Q: What does HSE give for CdScPS (R3m) (on the lattice of CdInPS)?
A: The single-crystal elastic constant C33 is 101.9 GPa, the single-crystal elastic constant C44 is 11.83 GPa, the Hill-averaged Poisson ratio is 0.393, the longitudinal wave speed cL in a polycrystal is 4.823 km/s, the polycrystalline shear wave velocity is 2.028 km/s and the θD from the mean sound velocity is 231.6 K.

Q: What does SevenNet-l3i5 (machine-learned potential) give for MnRh2Ge4 (P4/mmm)?
A: The bulk modulus is 91 GPa.